Simulation summary

## bare Ru(0001) versus amorphous Si₃N₄ with 4.3 NH₂ and 4.3 NH per nm², initial uptake of bis(ethylcyclopentadienyl)ruthenium after the inhibitor 1,3-dimethylimidazol-2-ylidene (100 Pa; a layer with a one-molecule gap in each cell wherever it stays), precursor at 10 Pa
transition-state theory on r²SCAN+rVV10 (no better than guessing on published processes) results
remark: this method missed its lab check on sticking probabilities; first steps on ideal surfaces, not a film's selectivity; one patch of a glass that a learned potential made; the slab has a lower form; this approach missed its lab check on selectivity; uptake on Ru(0001) is rough; uptake on Si3N4 is rough
decadic logarithm of the uptake rate ratio r(Ru(0001))/r(Si₃N₄) at 150 °C: 21.4
decadic logarithm of the uptake rate ratio r(Ru(0001))/r(Si₃N₄) at 250 °C: 17.3
decadic logarithm of the uptake rate ratio r(Ru(0001))/r(Si₃N₄) at 350 °C: 14.5